Compound	Space group	Case	Functional	Remark	Result
monoclinic Ca3Cu3Zn8	C2/m	gallium dopant on a zinc site (GaZn) (5-fold site), site fraction 1/16	BEEF-vdW	doubtful: it includes the strain energy of another functional's geometry	substitution energy -0.23 eV
orthorhombic Mo3Rh5	Amm2	-	vdW-DF2	-	density of states within about 0.4 eV of the Fermi level 0.822 states/eV per atom
rhombohedral TaNbC2	R3m	-	HSE06 hybrid DFT	-	density of states within about 0.2 eV of the Fermi level 0.049 states/eV per atom
triclinic Fe4Co6NiPd5	P-1	-	DFT (PBEsol)	-	calculated band gap 0.00 eV
monoclinic Mg5Pt2	C2/c	-	SevenNet-l3i5 (machine-learned potential)	-	formation energy -0.63 eV per atom
monoclinic Co4Pd3Pt2Ni4	Cm	-	PET-OMat-S (machine-learned potential)	-	transverse speed of sound in a polycrystal 2.535 km/s; elastic Debye temperature 361.3 K
(11-20) rhombohedral Cd2In2O5 surface	R3m	3.5-Å-thick slab	r2SCAN meta-GGA	-	electron affinity 4.66 eV
(001) orthorhombic Ta5Ru6Pt surface	Immm	6.3-Å-thick slab	DFT (PBEsol)	-	work function 4.85 eV
cubic Li4Y3LuPt4Ge4	P-43m	-	r2SCAN meta-GGA	doubtful: the cell isn't fully relaxed	calculated band gap 0.70 eV
gamma-Li3PS4	-	iodine dopant on a sulfur site (IS) (site 2 of 3), site fraction 1/16	DFT-LDA	-	net spin moment of the cell 0.998 μB; largest spin moment on one atom 0.227 μB
orthorhombic MoWCo4Ni2	Cmmm	-	DFT (PBEsol)	-	volume 11.3 Å³ per atom
(10-10) hexagonal Zr2In surface	P6_3/mmc	8.7-Å-thick slab	vdW-DF3-opt1	-	work function 4.05 eV